DFT results

crystal  symmetry  system  method  remark  result
SrMgPd₂Hg  F222, No. 22  -  r2SCAN  -  density of states within about 0.4 eV of the Fermi level 0.338 states/eV per atom
Sc₉ZrAl₂  P4/mmm, No. 123  germanium incorporated on the aluminum sublattice, 1 in 4  v2-sregTM  -  density of states within about 0.4 eV of the Fermi level 1.345 states/eV per atom
Pd₂In₃  P3̄m1, No. 164  titanium incorporated on the indium sublattice (11-fold site), 11.1% Ti  HSE06  -  density of states within about 0.4 eV of the Fermi level 0.308 states/eV per atom
NbWGeSi3  P4mm  neutral W-on-Nb antisite, 24-atom cell  MS-PBEl  -  density of states within about 0.4 eV of the Fermi level 0.243 states/eV per atom
Mn₇P₄  P6̄m2, No. 187  neutral interstitial carbon, 33-atom cell  r2SCAN  -  density of states within about 0.4 eV of the Fermi level 0.485 states/eV per atom; spin polarisation near the Fermi level -18.91 %; net spin moment of the cell 54.19 μB; largest spin moment on one atom 3.962 μB
Au5Sn  R32  Be substituting for Sn, 1 in 4  BEEF-vdW  -  density of states within about 0.4 eV of the Fermi level 0.276 states/eV per atom
YPdGe2  C2/m  Ni substituting for Pd, 1 in 8  r²SCAN+rVV10  doubtful: the cells may differ in a second way, such as a distortion that only some of them made, so their differences needn't come from the stated change  density of states within about 0.4 eV of the Fermi level 0.312 states/eV per atom
Sc5CNCl7  Cm  middle pair  PBEsol  -  density of states within about 0.4 eV of the Fermi level 0.233 states/eV per atom; interaction energy of the pair (negative for attraction) -0.088 eV
Au₃CuIn₂  P4mm, No. 99  aluminum incorporated on the indium sublattice (next to 6 Au and 4 Cu), 1 in 8  r²SCAN+SOC  -  density of states within about 0.4 eV of the Fermi level 0.322 states/eV per atom
La6SnO12  R-3  neutral O vacancy (next to 1 Sn), 38-atom cell  PBEsol  -  density of states within about 0.4 eV of the Fermi level 0.852 states/eV per atom
Hf₂TiTaN  P4/mmm, No. 123  -  vdW-DF3-opt1  -  density of states within about 0.4 eV of the Fermi level 0.759 states/eV per atom
NbFe4Pd  F-43m  neutral Nb-on-Pd antisite, 24-atom cell  r²SCAN-L  -  density of states within about 0.4 eV of the Fermi level 0.934 states/eV per atom; spin polarisation near the Fermi level -20.61 %; net spin moment of the cell 28.33 μB; largest spin moment on one atom 2.063 μB
YAgIn₅  P4/mmm, No. 123  aluminum incorporated on the indium sublattice (12-fold site), 3.33% Al  PBEsol  -  density of states within about 0.4 eV of the Fermi level 0.410 states/eV per atom
Fe2Pd9Bi  P4/mmm  -  r²SCAN+rVV10  -  density of states within about 0.4 eV of the Fermi level 0.657 states/eV per atom; spin polarisation near the Fermi level -39.97 %; largest spin moment on one atom 3.652 μB
YMn2Al5  I4/mmm  neutral Mn vacancy, 32-atom cell  r2SCAN  -  density of states within about 0.4 eV of the Fermi level 0.422 states/eV per atom; spin polarisation near the Fermi level -27.57 %; net spin moment of the cell 21.93 μB; largest spin moment on one atom 3.337 μB
Fe₃Co₄  R3̄m, No. 166  nickel incorporated on the cobalt sublattice (site 2 of 2), 1 in 16  HISS  -  density of states within about 0.4 eV of the Fermi level 0.168 states/eV per atom; spin polarisation near the Fermi level 7.99 %; net spin moment of the cell 65.44 μB; largest spin moment on one atom 3.369 μB
NaCrF₆  Fm3̄m, No. 225  calcium incorporated on the sodium sublattice, 1 in 4  PBEsol  doubtful: the average over energy may be far from the value at the Fermi level itself, and can even change the other way  density of states within about 0.4 eV of the Fermi level 0.495 states/eV per atom
TaIr  I4₁/amd, No. 141  -  mBEEF  -  density of states within about 0.4 eV of the Fermi level 0.553 states/eV per atom
Nb3NiSe6  P6322  Co substituting for Ni, 1 in 4  PBEsol  not the ground state  density of states within about 0.4 eV of the Fermi level 0.601 states/eV per atom; spin polarisation near the Fermi level -1.92 %; net spin moment of the cell 3.662 μB; largest spin moment on one atom 0.613 μB
TiTa₂Mo₆  P3̄1m, No. 162  -  LDA  -  density of states within about 0.4 eV of the Fermi level 0.690 states/eV per atom
MgPd₁₄Sb  P4/mmm, No. 123  cadmium incorporated on the palladium sublattice (site 1 of 5), 1 in 28  BLYP  -  density of states within about 0.4 eV of the Fermi level 1.041 states/eV per atom
CuMnFe₄O₈  F4̄3m, No. 216  neutral manganese on the iron site, 28-atom cell  PBEsol  -  density of states within about 0.4 eV of the Fermi level 0.719 states/eV per atom; spin polarisation near the Fermi level -72.38 %; net spin moment of the cell 21 μB; largest spin moment on one atom 3.603 μB
Ba₂Au₅As₃  C222, No. 21  lead incorporated on the gold sublattice (site 4 of 4), 1 in 15  HSE03  -  density of states within about 0.4 eV of the Fermi level 0.323 states/eV per atom
CaFe₂SiP  I4mm, No. 107  neutral calcium vacancy, 25-atom cell  LDA  doubtful: the result may owe much to the strain of another method's geometry  density of states within about 0.4 eV of the Fermi level 0.907 states/eV per atom; spin polarisation near the Fermi level -23.80 %; net spin moment of the cell 4.627 μB; largest spin moment on one atom 1.028 μB
monoclinic WP₂  -  strontium incorporated on the tungsten sublattice, 1 in 12  r2SCAN  -  density of states within about 0.4 eV of the Fermi level 0.319 states/eV per atom
Sc₆SbAs₃S₂  P1̄, No. 2  -  PBEsol  -  density of states within about 0.4 eV of the Fermi level 0.325 states/eV per atom
Sc6O5  C2/m  -  r²SCAN+D3(BJ)-ATM  -  density of states within about 0.4 eV of the Fermi level 0.486 states/eV per atom
LaPd₄Se₂  P4₂/mnm, No. 136  tellurium incorporated on the selenium sublattice, 1 in 8  r2SCAN  -  density of states within about 0.4 eV of the Fermi level 0.459 states/eV per atom
La2Ni2Pd4B  I4/mmm  -  PBEsol  -  density of states within about 0.4 eV of the Fermi level 0.404 states/eV per atom
Ti5Rh3  Im-3m  Cu substituting for Rh, 1 in 12  PBEsol  -  density of states within about 0.4 eV of the Fermi level 1.062 states/eV per atom
Sc₅Si₃  P6₃/mcm, No. 193  calcium incorporated on the scandium sublattice (8-fold site), 1 in 30  rVV10  -  density of states within about 0.4 eV of the Fermi level 0.679 states/eV per atom
LaPtNiAl  R3m, No. 160  neutral nickel self-interstitial, 32-atom cell  vdW-DF2  -  density of states within about 0.4 eV of the Fermi level 0.594 states/eV per atom